DFT results

We ran DFT (LDA) on CaInBr3 (Pnma, no. 62) and found that its harmonic mean of the directional hole effective masses is 0.793 m_e.
When MgGeO3 (Pbca) is calculated with DFT (r2SCAN), the harmonic mean of the directional hole effective masses is 6.339 m_e.
When LiCa2AgCl6 (R3, no. 146) (+2% isotropic strain within the (0001) plane) is calculated with DFT (r2SCAN) (remark: doubtful), the harmonic mean of the directional hole effective masses is 3.730 m_e.
We ran DFT (r2SCAN) on Na2I3BrF2 (I4mm, no. 107) and found that its harmonic mean of the directional hole effective masses is 0.993 m_e, its elastic stiffness c11 is 23.34 GPa, its elastic stiffness c12 is 23.49 GPa, its elastic stiffness c13 is 6.37 GPa and its elastic stiffness c33 is 34.95 GPa.